| compound | symmetry | system | method | remark | result | experimental value |
|---|---|---|---|---|---|---|
| BN (boron nitride) | - | sheet, +3% equibiaxial in-plane strain | MACE-MPA-0 (machine-learned potential) | - | frequency of the lowest Γ-point optical mode (negative values denote imaginary frequencies) 541.5 cm^-1 | - |
| wurtzite gallium nitride | P6$_{3}$mc, #186 | - | GW (G0W0@PBE) | - | calculated E$_{g}$ (direct) 2.845 eV | band gap 3.45 eV (wurtzite, 298 K) |
| ordered Al$_{0.125}$In$_{0.125}$Ga$_{0.75}$P$_{0.25}$As$_{0.75}$ | Cm, #8 | sheared by +2.25% between the [100] and [010] axes | RPBE | - | calculated energy band gap 0.82 eV | - |
| NbCrN$_{2}$ | P4/mmm, #123 | +3% strain along the [100] axis, no transverse cell relaxation | DFT-HSE06 | - | magnetic moment per atom 0.65 Bohr magnetons per atom | - |
| ordered HfS$_{0.5}$Se$_{1.5}$ | P-3m1, #164 | biaxially strained by +2% in the (0001) plane, cell otherwise fixed | PBE+D3(BJ) | - | average nearest-neighbor distance ⟨d$_{NN}$⟩ 2.639 Å; smallest first-neighbour distance of hafnium 2.557 Å; longest Hf bond length in the first coordination shell 2.692 Å | - |
| titanium dioxide(B) | C2/m, #12 | biaxially strained by +2.4% in the (001) plane, cell otherwise fixed | DFT (LDA) | doubtful | directionally averaged hole effective mass (harmonic mean) 4.029 m0 | unstrained TiO2 (anatase, I41/amd): hole mass 0.8 m_e (298 K) |
| B$_{12}$GeC$_{2}$ | Cm, #8 | +2.4% strain along the [001] axis, no transverse cell relaxation | rev-vdW-DF2 | doubtful | directionally averaged hole effective mass (harmonic mean) 0.679 m0 | - |
| tetradymite-type Sb$_{2}$SeTe$_{2}$ | R-3m, #166 | - | MACE-MPA-0 (machine-learned potential) | doubtful: it includes the strain energy of another functional's geometry | formation enthalpy -0.21 eV per atom | - |
| Os$_{2}$BSb | P2$_{1}$, #4 | fixed Fe$_{2}$BSb cell | RPBE | - | electronic density of states near the Fermi level (within about 0.2 eV) 0.655 states/eV per atom | - |
| T′-La438 | - | biaxially strained by +2% in the (001) plane, cell otherwise fixed | DFT-PBE | - | spin polarisation near the Fermi level -45.45 %; largest single-site spin moment (m$_{max}$) 0.592 μB; total energy per atom referenced to zero strain 11.92 meV per atom; average in-plane stress (tensile positive) 6.756 GPa | - |
| ordered Ge$_{0.625}$Si$_{0.375}$ | P3m1, #156 | [1-100] axis strained uniaxially by -0.8% | GFN1-xTB (tight binding) | - | atomic volume 23.3 A^3/atom | - |
| V$_{2}$Se$_{5}$ | I4/mmm, #139 | - | r2SCAN+rVV10 | - | electronic density of states near the Fermi level (within about 0.2 eV) 0.707 states/eV per atom | - |